* LiAlO2 in C2/m: DFT (r2SCAN) formation energy -2.95 eV per atom; vs expt.: LiAlO2 (phase not stated): formation enthalpy -1190 kJ/mol (298 K)